r²SCAN run on near-interface C dangling bond (three C–Si back bonds) in model 3 of polar-face 4H-SiC/SiO₂ after F addition, at a depth of 0.9 Å in 4H-SiC, measured from interface 2 between its C face (000-1) and SiO₂ (remark: one site in one model; the site was built around H, so may be tight; a lower structure may be missing; not checked against measurements) finished: dissociation energy to interstitial F 7.1 Å inside the 4H-SiC, Fermi level at the top of the 4H-SiC valence band = 3.75 eV, binding energy (positive if bound) relative to interstitial F 7.1 Å into the 4H-SiC, Fermi level at mid-gap of 4H-SiC = 3.55 eV, binding energy (bound if positive) versus interstitial F at a depth of 7.1 Å in 4H-SiC, Fermi energy at the CBM of 4H-SiC = 1.22 eV